Calculated properties

- NbWS2Se2 (space group P3m1), neutral Se vacancy (next to 3 W), 24-atom cell: PBEsol density of electronic states g(E) within roughly 0.4 eV on either side of the Fermi level 0.447 states/eV per atom
- triclinic Al₂InYSc₂N₆ (space group P1), carbon-on-nitrogen substitution (site 2 of 6), 5.56% C doping: HSE03 calculated maximum bandgap in the neighbourhood of the Fermi energy 1.705 eV, calculated ε(lowest unoccupied) − ε(highest occupied) 1.335 eV, net spin magnetisation per cell 1 Bohr magnetons, max. atomic spin moment m_s 0.411 Bohr magnetons
- 6H-ZnS, (101̄0) surface, t_film = 4.4 Å: PBEsol electron affinity χ 4.18 eV; vs expt.: ZnS (phase not stated): electron affinity 3.9 eV (300 K)
- Ba2MnCoO6 (space group P-3m1): LDA+U magnetization M 0.40 μ_B/atom
- Ga2CO (space group R3m), (11-20) surface, 8.2 Å film: PBE (remark: doubtful: it includes the strain energy of another functional's geometry) surface energy σ 1.14 J/m2
- rhombohedral GaAlYLaO₆ (space group R3), neutral vacant gallium site, vs. pure elements, 40 atoms/cell: PET-OMat-S (machine-learned potential) E_form 8.29 eV
- WSSe (space group Cm), sheet, 1 layer: r2SCAN+rVV10 (remark: doubtful: it includes the strain energy of another functional's geometry) formation energy from the elements -0.72 eV atom⁻¹
- NbYBa₂O₆, (110)-oriented film, thickness: approx. 9 Å: r2SCAN electron affinity χ 2.74 eV